Calculated properties

dissociative ionization of gas-phase B(CF<sub>3</sub>)Cl<sub>2</sub> by electron impact to give B(CF<sub>3</sub>)Cl⁺ + Cl + 2e⁻ was studied in ωB97M-V//ωB97X-D3(BJ) (remark: not checked against measurements), where its thermochemical threshold at 0 K equals 13.36 eV.
Within B2GP-PLYP-D3(BJ)//ωB97X-D3(BJ), the gas-phase dissociative electron attachment e⁻ + Ge(OMe) → Ge⁻ + OCH3 (remark: not checked against measurements) is found to have a thermochemical threshold at 0 K of 2.58 eV.
the gas-phase DI channel e⁻ + RuCl2(OH) → 2e⁻ + RuCl(OH)⁺ + Cl was studied in B2GP-PLYP-D3(BJ)//ωB97X-D3(BJ) (remark: not checked against measurements; a ground state's spin is unsure), where its thermochemical threshold at 0 K equals 11.72 eV.
the gas-phase dissociative ionization e⁻ + InH3(SMe2) → InH3 + Me2S⁺ + 2 e⁻ was studied in r2SCAN-D4//ωB97X-D3(BJ) (remark: not checked against measurements), where its thermochemical threshold at 0 K equals 9.09 eV.
the gas-phase dissociative electron attachment e⁻ + LaCl3(OH2) → LaCl3⁻ + H2O was studied in r2SCAN-D4//ωB97X-D3(BJ) (remark: not checked against measurements), where its thermochemical threshold at 0 K equals -0.52 eV.
electron-attachment-induced OH loss from gas-phase S(OH)<sub>2</sub> giving S(OH)⁻ was studied in ωB97M-V//ωB97X-D3(BJ) (remark: not checked against measurements), where its thermochemical threshold at 0 K equals 1.59 eV.
Within CCSD(T)//ωB97X-D3(BJ), the reaction GaFI(g) + e⁻ → GaF(g) + I⁻(g) (remark: not checked against measurements) is found to have a thermochemical threshold at 0 K of -2.29 eV.
Within PBE0-D3(BJ)//ωB97X-D3(BJ), the gas-phase dissociative ionization e⁻ + Ir(C5Me5)(CO) → Ir(C5Me5)⁺ + CO + 2 e⁻ (remark: not checked against measurements; a ground state's spin is unsure) is found to have a thermochemical threshold at 0 K of 8.76 eV.